At the PBE level, As<sub>C</sub> in rhombohedral Al<sub>2</sub>CS [R3m] (biaxially strained by -2% in the ordered crystal's own (0001) plane, 1 out of 7) (remark: doubtful) shows a M<sub>tot</sub> per cell of 0.086 μ_B and a largest on-site spin moment of 0.001 μ_B.
At the LDA level, V<sub>Bi</sub><sup>0</sup> in rhombohedral KBiS<sub>2</sub> [R-3m] (periodic cell with 28 atoms) (remark: doubtful: the moment doesn't fit the electron count, so bands are partly filled on this k-mesh) shows a M<sub>tot</sub> per cell of 1.74 μ_B and a largest on-site spin moment of 0.133 μ_B.
At the mBJ level, Zn<sub>Al</sub><sup>0</sup> in orthorhombic ZnGaAlO<sub>4</sub> [Imma] (periodic cell with 28 atoms) shows a M<sub>tot</sub> per cell of 1 μ_B and a largest on-site spin moment of 0.157 μ_B.
According to LAK, V<sub>In</sub><sup>0</sup> (next to 1 As and 3 Sb) in trigonal ordered In<sub>0.5</sub>Ga<sub>0.5</sub>As<sub>0.75</sub>Sb<sub>0.25</sub> [P3m1] (periodic cell with 32 atoms) (remark: doubtful: the moment doesn't fit the electron count, so bands are partly filled on this k-mesh) has a M<sub>tot</sub> per cell of 0.667 μ_B and a largest on-site spin moment of 0.074 μ_B.
At the rev-vdW-DF2 level, Mo<sub>Te</sub><sup>0</sup> (next to 3 W) in trigonal ordered W<sub>0.5</sub>Mo<sub>0.5</sub>Se<sub>1.5</sub>Te<sub>0.5</sub> [P3m1] (periodic cell with 36 atoms) (remark: doubtful: the moment doesn't fit the electron count, so bands are partly filled on this k-mesh) shows a M<sub>tot</sub> per cell of 1.625 μ_B and a largest on-site spin moment of 0.885 μ_B.
According to PBE, V<sub>Se</sub><sup>0</sup> in rhombohedral BaNiSe<sub>2</sub> [R-3m] (periodic cell with 32 atoms) has a M<sub>tot</sub> per cell of 4.005 μ_B and a largest on-site spin moment of 1.222 μ_B.
According to PBEsol, V<sub>Al</sub><sup>0</sup> (site 2 of 2) in monoclinic YScAl<sub>4</sub>N<sub>6</sub> [Cm] (periodic cell with 36 atoms) has a M<sub>tot</sub> per cell of 3 μ_B and a largest on-site spin moment of 0.456 μ_B.
At the LAK level, B substituting for Si in alpha-cristobalite SiO2 [P41212] (12.5% B) shows a M<sub>tot</sub> per cell of 1 μ_B and a largest on-site spin moment of 0.223 μ_B.
At the PBEsol level, Ge<sub>B</sub> in hexagonal RbMgBO<sub>3</sub> [P6<sub>3</sub>/mmc] (site fraction 1/6) shows a M<sub>tot</sub> per cell of 1 μ_B and a largest on-site spin moment of 0.100 μ_B.
At the PBE level, Se<sub>As</sub> (site 2 of 2) in trigonal Al<sub>3</sub>NPAs [P3m1] (site fraction 1/8) (remark: doubtful: the moment doesn't fit the electron count, so bands are partly filled on this k-mesh) shows a M<sub>tot</sub> per cell of 0.784 μ_B and a largest on-site spin moment of 0.096 μ_B.
According to PBE0, B<sub>i</sub><sup>0</sup> in trigonal Ga<sub>2</sub>BAs<sub>3</sub> [P3m1] (periodic cell with 24 atoms) (remark: doubtful) has a M<sub>tot</sub> per cell of 0.500 μ_B and a largest on-site spin moment of 0.050 μ_B.
According to PBE, V<sub>Sc</sub><sup>0</sup> (3-fold site) in rhombohedral Sc<sub>2</sub>CSe [R3m] (periodic cell with 28 atoms) (remark: doubtful: the moment doesn't fit the electron count, so bands are partly filled on this k-mesh) has a M<sub>tot</sub> per cell of 0.735 μ_B and a largest on-site spin moment of 0.061 μ_B.
At the PBEsol level, V<sub>Sb</sub><sup>0</sup> (next to 4 In) in trigonal In<sub>2</sub>AlSb<sub>2</sub>As [P3m1] (periodic cell with 24 atoms) (remark: doubtful: the moment doesn't fit the electron count, so bands are partly filled on this k-mesh) shows a M<sub>tot</sub> per cell of 0.662 μ_B and a largest on-site spin moment of 0.060 μ_B.
At the PBEsol level, V<sub>N</sub><sup>0</sup> (next to 2 Si) in tetragonal ZrSi<sub>5</sub>N<sub>8</sub> [I-4] (periodic cell with 28 atoms) shows a M<sub>tot</sub> per cell of 1 μ_B and a largest on-site spin moment of 0.200 μ_B.
At the PBEsol level, V<sub>Cd</sub><sup>0</sup> (site 1 of 2) in rhombohedral Cd<sub>2</sub>TiSnO<sub>6</sub> [R3] (periodic cell with 40 atoms) shows a M<sub>tot</sub> per cell of 2 μ_B and a largest on-site spin moment of 0.153 μ_B.
At the PBEsol level, S<sub>N</sub> in w-BN (site fraction 1/36) (remark: doubtful: the moment doesn't fit the electron count, so bands are partly filled on this k-mesh) shows a M<sub>tot</sub> per cell of 0.778 μ_B and a largest on-site spin moment of 0.029 μ_B.
At the PBEsol level, a neutral Cs vacancy (4-fold site) in Cs2Se [Pnma] (24-atom cell) (remark: doubtful: the moment doesn't fit the electron count, so bands are partly filled on this k-mesh) shows a M<sub>tot</sub> per cell of 0.544 μ_B and a largest on-site spin moment of 0.078 μ_B.
According to LDA, Cu substituting for Ni in H2NiO2 [P-3m1] (1 in 9) (remark: doubtful) has a M<sub>tot</sub> per cell of 15 μ_B and a largest on-site spin moment of 1.561 μ_B.
According to r2SCAN, P substituting for O in Ba2OI2 [Ibam] (1 in 10) has a M<sub>tot</sub> per cell of 1 μ_B.
According to PBE0, V<sub>Ga</sub><sup>0</sup> (site 1 of 2) in tetragonal Ga<sub>2</sub>BiSe<sub>4</sub> [P4/nnc] (periodic cell with 28 atoms) (remark: doubtful: the cell's symmetry or starting geometry may have kept it from a lower structure) has a M<sub>tot</sub> per cell of 0.497 μ_B and a largest on-site spin moment of 0.060 μ_B.
According to PBEsol, V<sub>Si</sub><sup>0</sup> (site 1 of 2) in monoclinic ordered Sn<sub>1.5</sub>Ge<sub>0.5</sub>SiN<sub>4</sub> [Pm] (periodic cell with 28 atoms) (remark: doubtful: the moment doesn't fit the electron count, so bands are partly filled on this k-mesh) has a M<sub>tot</sub> per cell of 3.502 μ_B and a largest on-site spin moment of 0.749 μ_B.
According to PBE, a neutral B vacancy in cristobalite-type BPO4 [I-4] (30-atom cell) has a M<sub>tot</sub> per cell of 3 μ_B and a largest on-site spin moment of 0.352 μ_B.
At the optB86b-vdW level, V<sub>In</sub><sup>0</sup> (site 1 of 2) in orthorhombic In<sub>2</sub>ScN<sub>3</sub> [Cmc2<sub>1</sub>] (periodic cell with 24 atoms) shows a M<sub>tot</sub> per cell of 3.001 μ_B and a largest on-site spin moment of 0.517 μ_B.
At the vdW-DF-cx level, Se<sub>Sb</sub><sup>0</sup> (next to 4 Se and 2 Te) in monoclinic ordered Sb<sub>2</sub>Se<sub>1.5</sub>Te<sub>1.5</sub> [Pm] (periodic cell with 40 atoms) (remark: doubtful) shows a M<sub>tot</sub> per cell of 0.283 μ_B and a largest on-site spin moment of 0.075 μ_B.